First-principles data

* isolated slab with 6 metal-atom layers built from bulk P21/c ZrO2 in the (001) orientation, HF uptake: 2 per 27 Å² per face: r²SCAN+rVV10 (remark: not checked against measurements) average metal–OH bond length of surface μ_2-OH 2.14 Å, average q_Bader of surface OH bound to 2 cations -0.66 e